{"formula": "TaSn3S4Se4", "sg": "Pm", "case": "Cl substituting for Se (site 1 of 3), 1 in 8", "xc": "r2SCAN+D3(BJ)+SOC", "DOS near E_F (about ±0.4 eV) [states/eV per atom]": 0.259}
{"formula": "trigonal YScPt", "sg": "P31m, no. 157", "case": "Hf_Y, substitution level 1/9", "xc": "r²SCAN", "DOS near E_F (about ±0.4 eV) [states/eV per atom]": 0.879}
{"formula": "hexagonal zirconium diselenide", "sg": "P-6m2, no. 187", "xc": "LDA", "DOS near E_F (about ±0.4 eV) [states/eV per atom]": 0.353}
{"formula": "ZrTiV2Si8", "sg": "P1", "case": "neutral V vacancy (10-fold site), 36-atom cell", "xc": "r2SCAN+rVV10", "DOS near E_F (about ±0.4 eV) [states/eV per atom]": 0.374}